Co-Pt compound CoPt$_{4}$ (I4/m); PBEsol; total magnetic moment per atom: 0.5 μB/atom
MgBa$_{2}$S$_{2}$I$_{2}$ (I4/mmm); PBEsol; calculated smallest valence-to-conduction band gap at the same k-point: 2.608 eV
Ba$_{2}$TlVO$_{6}$ (barium thallium vanadium oxide) (Fm$\bar{3}$m); PBEsol; static dielectric constant ε$_{0}$: 87
Lu$_{3}$Zr$_{2}$N$_{4}$ (lutetium zirconium nitride) (P$\bar{3}$m1); LDA (remark: doubtful: it includes the strain energy of another functional's geometry); E$_{form}$: -1.9 eV/atom
AgGaGeSe4 (I-4); WC; hole eff. mass (directional harmonic avg.): 0.235 m₀
MgCsSbBr$_{6}$ (P312); r2SCAN+D3(BJ); min. optical phonon freq. at Γ (imag. as negative): 26.18 1/cm; average high-frequency dielectric constant: 3.257; mean long-wavelength refractive index: 1.805; birefringence Δn (n$_{e}$ − n$_{o}$): -0.188
CaBaPF (P4/nmm); LDA; calculated band-gap energy: 1.4 eV
GaInB$_{2}$N$_{4}$ (I$\bar{4}$2m), biaxial ε$_{∥}$ = +0.8%, (110) plane; PET-OMat-S (machine-learned potential); cell volume per atom: 10 Å3/atom